Within r2SCAN+rVV10, a C atom (bonded to O and Co; C-O 1.18 Å, C-Co 1.67 Å) of intact adsorbed CoCp(CO)2 on fluorinated monoclinic HfO2(-111) surface (18.3 F/nm²) (0.76 nm⁻² coverage) (remark: the surface is metastable, as it has a lower form; a bond of the surface opens) is found to have a z coordinate relative to the highest non-hydrogen atom of the slab without adsorbate of 1.0 Å. Within r2SCAN+rVV10, an F atom (in C4F3; bonded to C; F-C 1.36 Å; one of 2 alike) of reacted hexafluorobutadiene (split into 3 × F (on La) and C4F3 (on La and O)) on pristine (0001) facet of hexagonal-phase La2O3 (0.83 nm⁻² coverage) (remark: other products may be lower) is found to have a z coordinate relative to the highest non-hydrogen atom of the slab without adsorbate of 4.0 Å. Within r2SCAN+rVV10, an F atom (in F3S; bonded to S; F-S 1.73 Å; one of 2 alike) of reacted SF4 (split into CH3F3S (with CH3 from the slab, with no bond to the surface) and F (on Si)) on α-cristobalite SiO2(101) with 2.4 OSiMe3 and 2.4 OH per nm² (coverage 0.61 per nm²) (remark: one of several forms of this termination; other products may be lower) is found to have a z coordinate relative to the highest non-hydrogen atom of the slab without adsorbate of 0.5 Å. A Mo atom (bonded to 2 O and 2 Cl, and to 2 N of the surface) of intact adsorbed MoO2Cl2 on AlN(10-10) with one NH2 on each surface Al atom and one H on each surface N atom (1.08 nm⁻² coverage) was studied in r2SCAN+rVV10, where its z coordinate relative to the highest non-hydrogen atom of the slab without adsorbate equals 1.6 Å. Within r2SCAN+rVV10, a Cl atom (bonded to Si; Cl-Si 2.20 Å) of intact adsorbed Si2Cl6 on clean β-Si3N4(0001) surface (0.67 nm⁻² coverage) (remark: the surface is metastable, as it has a lower form; partly dissociated, with a bond stretched by over 18%; at best metastable, as a reacted form is lower) is found to have a z coordinate relative to the highest non-hydrogen atom of the slab without adsorbate of 3.5 Å. An F atom (bonded to Si of the surface; F-surface Si 1.63 Å) of reacted SF6 (split into F4S (with no bond to the surface) and 2 × F (on Si)) on Si0.5Ge0.5(100) with OH and H coadsorbed at the Si and Ge sites, respectively, of every dimer, on alternate sides of the row (0.82 nm⁻² coverage) was studied in r2SCAN+rVV10 (remark: one random arrangement of the alloy; other products may be lower), where its z coordinate relative to the highest non-hydrogen atom of the slab without adsorbate equals 0.2 Å. A Cl atom (in Cl5W; bonded to W; Cl-W 2.27 Å; one of 2 alike) of reacted WCl6 (split into Cl5W (on O and Zr) and Cl (on Zr)) on bare monoclinic ZrO2(-111) (coverage 0.75 per nm²) was studied in r2SCAN+rVV10 (remark: other products may be lower), where its z coordinate relative to the highest non-hydrogen atom of the slab without adsorbate equals 2.4 Å. Within r2SCAN+rVV10, an F atom (bonded to C; F-C 1.40 Å; one of 2 alike) of intact adsorbed hexafluorobutadiene on bare GaAs(110) (coverage 0.74 per nm²) is found to have a z coordinate relative to the highest non-hydrogen atom of the slab without adsorbate of 1.4 Å. A C atom (in C10H14IrO4; bonded to O and 2 C; C-O 1.25 Å, C-C 1.42 to 1.52 Å; one of 2 alike) of the adsorbed product of the step O-H* + Ir(acac)3 → O-Ir(acac)2* + Hacac on hydroxylated α-Al2O3(0001) (15.3 bridging OH/nm²) (0.73 nm⁻² coverage) was studied in r2SCAN+rVV10 (remark: the product may have lower forms), where its z coordinate relative to the highest non-hydrogen atom of the slab without adsorbate equals 3.5 Å.